{"formula": "Sb in place of Ge or Si at the interface of CoSi2(001) on Si0.5Ge0.5(001)", "case": "1.62×10¹⁴ per cm²", "xc": "DFT (r2SCAN)", "remark": "a nearly equal site gives another shift; an idealized interface; this method failed its lab check", "electron barrier height [eV]": 0.07, "Schottky barrier height to p-type material, φ_Bp [eV]": 0.53}
{"formula": "cubic TaIr₃(100)/tetragonal TmOI(001) interface", "xc": "r2SCAN+rVV10 with HSE06 band edges", "remark": "this method failed a lab check: a barrier's change between two metals on one substrate; 4f levels left out", "n-type Schottky barrier [eV]": 1.34, "p-type Schottky barrier [eV]": 2.68}
{"formula": "W2B on 4H-SiC(000-1)", "xc": "r2SCAN with HSE06 band edges", "remark": "this method failed its lab check", "n-type Schottky barrier [eV]": 1.30, "p-type Schottky barrier [eV]": 1.84}
{"formula": "Fd-3m TiW(110) [bcc (110)] on Cc Cu2GeS3(010)", "xc": "r2SCAN+rVV10 with HSE06 band edges", "remark": "this method failed a lab check: a barrier's change between two metals on one substrate", "n-type Schottky barrier [eV]": 0.24, "p-type Schottky barrier [eV]": 0.99}
{"formula": "ZnTe(001)/PtIn₂ interface", "xc": "r2SCAN with HSE06 band edges", "remark": "this method failed its lab check", "n-type Schottky barrier [eV]": 1.27, "p-type Schottky barrier [eV]": 0.69}
{"formula": "orthorhombic CaAg(010)/trigonal Nd₂O₂Se(0001) interface", "xc": "r2SCAN+rVV10 with HSE06 band edges", "remark": "this method failed a lab check: a barrier's change between two metals on one substrate; 4f levels left out", "n-type Schottky barrier [eV]": 0.30, "p-type Schottky barrier [eV]": 2.68}
{"formula": "monolayer WSe₂ channel with an a-HfO₁.₇₁N₀.₁₉ dielectric", "xc": "r2SCAN with hybrid band edges", "remark": "a learned potential made the glass; this method failed its lab check", "conduction band offset (CBO, HfO1.71N0.19 relative to WSe2) [eV]": 1.568, "valence band offset (VBO, barrier for holes) [eV]": 1.964}
{"formula": "Fm-3m Co(110) on F-43m ScNiSb(110)", "xc": "r2SCAN+rVV10 with HSE06 band edges", "remark": "this method failed a lab check: a barrier's change between two metals on one substrate", "n-type Schottky barrier [eV]": 0.25, "p-type Schottky barrier [eV]": 0.11}
{"formula": "β-Ga₂O₃(100)/ZrAg interface", "xc": "r2SCAN with HSE06 band edges", "remark": "this method failed its lab check", "n-type Schottky barrier [eV]": 0.02, "p-type Schottky barrier [eV]": 4.17}
{"formula": "GaN(101̄0)/Ti₂N interface", "xc": "r2SCAN with HSE06 band edges", "remark": "this method failed its lab check", "n-type Schottky barrier [eV]": 0.79, "p-type Schottky barrier [eV]": 2.37}
{"formula": "Fm-3m TaN(100) on P-4m2 InGaAs2(100) [zincblende (110)]", "xc": "r2SCAN+rVV10 with HSE06 band edges", "remark": "this method failed a lab check: a barrier's change between two metals on one substrate", "n-type Schottky barrier [eV]": 0.20, "p-type Schottky barrier [eV]": 0.36}
{"formula": "Cr(110) coating on lithium niobate-type LiNbO₃(112̄0)", "xc": "r2SCAN+rVV10 with HSE06 band edges", "n-type Schottky barrier [eV]": 0.82}
{"formula": "CuZn(110) coating on zircon-type YVO₄(110)", "xc": "r2SCAN+rVV10 with HSE06 band edges", "n-type Schottky barrier [eV]": 0.36}
{"formula": "4H-SiC(0001̄)/PdH interface", "xc": "r2SCAN with HSE06 band edges", "remark": "this method failed its lab check", "n-type Schottky barrier [eV]": 0.80, "p-type Schottky barrier [eV]": 2.34}
{"formula": "Pt3Te4 on 4H-SiC(0001)", "xc": "r2SCAN with HSE06 band edges", "remark": "this method failed its lab check", "n-type Schottky barrier [eV]": 1.09, "p-type Schottky barrier [eV]": 2.05}
{"formula": "Se in place of P at the interface of TiN(001) on InP(001)", "case": "1.43×10¹⁴ per cm²", "xc": "hybrid DFT (HSE06)", "remark": "the Fermi level reaches a band edge; a lone dopant may differ; an idealized interface; the same calculation in r2SCAN failed its lab check on Si and Ge", "electron barrier height [eV]": 0.26, "Schottky barrier height to p-type material, φ_Bp [eV]": 1.09}
{"formula": "monolayer SnS₂/Mo(110)", "xc": "r2SCAN+rVV10 with HSE06 band edges", "remark": "the sheet didn't stay whole; this method failed a lab check: a barrier's change between two contacts, against spectra", "n-type Schottky barrier [eV]": 0.934, "p-type Schottky barrier [eV]": 1.529}
{"formula": "B_Si substitutional defect at the Si(001)/C49-TiSi₂(010) interface", "case": "2D concentration of 1.69×10¹⁴ atoms per cm²", "xc": "hybrid DFT (HSE06)", "remark": "another sort of site lies lower; an idealized interface; the same calculation in r2SCAN failed its lab check", "electron barrier height [eV]": 0.95, "Schottky barrier height to p-type material, φ_Bp [eV]": 0.20}
{"formula": "GaP(110)/Pt interface", "xc": "r2SCAN with HSE06 band edges", "remark": "this method failed a lab check: a barrier's change between two contacts on one III–V crystal; this method failed a lab check: a barrier's change between two nitrides or other such compounds on Si or Ge", "n-type Schottky barrier [eV]": 1.42, "p-type Schottky barrier [eV]": 0.81, "measured": "Pt on GaP: Schottky barrier for electrons = 1.45 eV (300 K, n-type, chemically etched surface, photoresponse), Schottky barrier for holes = 0.84 eV ((110) face, laterally homogeneous, image-force corrected, I/V)"}
{"formula": "SrSi on AlN(10-10)", "xc": "r2SCAN with HSE06 band edges", "remark": "this method failed its lab check", "n-type Schottky barrier [eV]": 2.24, "p-type Schottky barrier [eV]": 3.37}
{"formula": "Ti on GaN(000-1)", "xc": "r2SCAN with HSE06 band edges", "remark": "this method failed its lab check", "n-type Schottky barrier [eV]": 0.43, "p-type Schottky barrier [eV]": 2.72, "measured": "Ti on GaN: Schottky barrier for electrons = 0.58 eV (film, 3e+17 carriers per cm³, 298 K, n-type, flat-band barrier, as-deposited Ti), Schottky barrier for holes = 2.3 eV (chemically cleaned, air-exposed surface, SXPS)"}
{"formula": "B2 TiTc(110)/pyrochlore La₂Zr₂O₇(110) interface", "xc": "r2SCAN+rVV10 with HSE06 band edges", "remark": "this method failed a lab check: a barrier's change between two metals on one substrate", "n-type Schottky barrier [eV]": 1.66, "p-type Schottky barrier [eV]": 3.89}
{"formula": "P6222 NbGe2(10-10) on Ibam Ba2ZnSb2(010)", "xc": "r2SCAN+rVV10 with HSE06 band edges", "remark": "this method failed a lab check: a barrier's change between two metals on one substrate", "n-type Schottky barrier [eV]": 0.17, "p-type Schottky barrier [eV]": 0.45}
{"formula": "Pt(001) coating on zircon-type ZrSiO₄(101)", "xc": "r2SCAN+rVV10 with HSE06 band edges", "n-type Schottky barrier [eV]": 3.55}